Calculated properties

According to r2SCAN+U, Li2CoCrO4 (Imma) has a theoretical density of 4.71 g/cm3 and a decomposition energy ΔEd (compound minus competing phases) of 12 meV/atom.